First-principles data

1. ordered Hf0.5Zr0.5O2 (Pc), complex of the H interstitial and the H interstitial, polar orthorhombic phase, alternating Hf/Zr (001) layers, charge state 0: DFT-r2SCAN q_Bader(Hf) for one atom 2.7 Å from the defect center 2.65 e, q_Bader(O) for one atom 2.7 Å from the defect center -1.35 e, q_Bader(Hf) for one atom 2.8 Å from the defect center 2.65 e, q_Bader(Zr) for one atom 3.0 Å from the defect center 2.67 e, q_Bader(Zr) for one atom 4.1 Å from the defect center 2.67 e, q_Bader(O) for one atom 4.4 Å from the defect center -1.34 e
2. a-HfO2 (6.7 OH/nm²), surface Hf atom (bonded to 6 O, and to 2 O of the adsorbate; 3.1 Å below the adsorbate-free surface's top heavy atom) beside reacted CF3COOH (split into C2F3O2 (on Hf) and H (on O)), 0.84 nm⁻² coverage: r2SCAN on r2SCAN+rVV10 geometries (remark: one small patch, and a learned potential made the glass; other products may be lower) initial-state Bader charge of Hf (no core hole) 2.67 e, atoms-in-molecules (AIM) charge on Hf with the core vacancy present and its charge counted 2.81 e
3. amorphous HfO2 film with TiN(001) top and bottom electrodes, Hf atom (bonded to 7 O at 2.06 to 2.26 Å; 5.5 Å into the amorphous HfO2 from the electrode's outer plane) in a stack: DFT-r2SCAN (remark: one small model of the interface; the stack has a lower, rebuilt form) ground-state atoms-in-molecules (AIM) charge on Hf 2.73 e
4. dried amorphous SiO2, with strained, exposed Si and 1.4 free OH per nm², Hf atom (in F2Hf; bonded to 2 F, and to 3 O of the surface) of reacted HfF4 (split into F2Hf (on O) and 2 × F (on Si)), coverage 0.69 per nm²: r2SCAN on r2SCAN+rVV10 geometries (remark: one small patch, and a learned potential made the glass; the surface is metastable, as it has a lower form; other products may be lower) initial-state Bader charge of Hf (no core hole) 2.68 e, atoms-in-molecules (AIM) charge on Hf with the core vacancy present and its charge counted 2.90 e, increase in the adsorbate's Bader electron population with the core hole (an overestimate of the charge transfer) 0.49
5. orthorhombic Hf0.5Zr0.5O2 between W(001) electrodes with 6.0 more O per nm², Hf atom (bonded to 7 O at 2.09 to 2.27 Å; 2.3 Å from the defect's centre; 2.8 Å into the orthorhombic Hf0.5Zr0.5O2 from the electrode's outer plane that the polarization points away from) at an O vacancy (3.9 Å into the orthorhombic Hf0.5Zr0.5O2 from the electrode's outer plane that the polarization points away from) in a stack: DFT-r2SCAN (remark: one small model of the interface; the stack has a lower, rebuilt form; includes a wider rearrangement of the stack) ground-state atoms-in-molecules (AIM) charge on Hf 2.71 e, change in the atom's electron count on creating its core hole, for bands within about 1 eV of the Fermi level 0.41
6. amorphous HfO2 film with Ti3AlC(001) top and bottom electrodes, Hf atom (bonded to 6 O at 2.05 to 2.76 Å and 1 Al at 2.97 Å; 2.4 Å into the amorphous HfO2 from the electrode's outer plane) in a stack: DFT-r2SCAN (remark: one small model of the interface; the stack's own moments are left out) ground-state atoms-in-molecules (AIM) charge on Hf 2.22 e, change in the atom's electron count on creating its core hole, for bands within about 1 eV of the Fermi level 0.80
7. (2×1)-reconstructed Si(100) surface with each dimer atom capped by one H, Hf atom (in Cl3Hf; bonded to 3 Cl, and to Si of the surface) of the adsorbed product of the step Si-H* + HfCl4 → Si-HfCl3* + HCl, 0.85 nm⁻² coverage: r2SCAN on r2SCAN+rVV10 geometries (remark: the product may have lower forms; less sure, as electrons probably drifted into a level that the hole pulls down) atoms-in-molecules (AIM) charge on Hf with the core vacancy present and its charge counted 1.81 e, increase in the adsorbate's Bader electron population with the core hole (an overestimate of the charge transfer) 0.75
8. TiN(111)/o-Hf0.5Zr0.5O2/TiN(111) capacitor, Hf atom (bonded to 6 O at 2.04 to 2.42 Å; 2.7 Å into the orthorhombic Hf0.5Zr0.5O2 from the electrode's outer plane that the polarization points away from) in a stack: DFT-r2SCAN (remark: one small model of the interface; the stack's own moments are left out) ground-state atoms-in-molecules (AIM) charge on Hf 2.25 e, change in the atom's electron count on creating its core hole, for bands within about 1 eV of the Fermi level 0.65
9. β-Si3N4(0001) with 6.0 NH2 and 6.0 NH per nm², Hf atom (in C7H13HfN2; bonded to 2 N and 5 C, and to N of the surface) of the adsorbed product of the step N-Hf(C5H5)(NMe2)2* + NH3 → N-Hf(C5H5)(NH2)(NMe2)* + HNMe2 (earlier: HfCp(NMe2)3 binds at N-H and loses NMe2 as HNMe2), coverage 0.67 per nm²: r2SCAN on r2SCAN+rVV10 geometries (remark: the product may have lower forms) initial-state Bader charge of Hf (no core hole) 2.32 e, atoms-in-molecules (AIM) charge on Hf with the core vacancy present and its charge counted 2.30 e, increase in the adsorbate's Bader electron population with the core hole (an overestimate of the charge transfer) 0.29
10. clean Mo(110) surface, Hf atom (in Cl3Hf; bonded to 3 Cl, and to 4 Mo of the surface) of the adsorbed product of the step HfCl4 → HfCl3* + Cl*, 0.89 nm⁻² coverage: r2SCAN on r2SCAN+rVV10 geometries (remark: the product may have lower forms) initial-state Bader charge of Hf (no core hole) 1.76 e, atoms-in-molecules (AIM) charge on Hf with the core vacancy present and its charge counted 1.30 e, increase in the adsorbate's Bader electron population with the core hole (an overestimate of the charge transfer) 1.30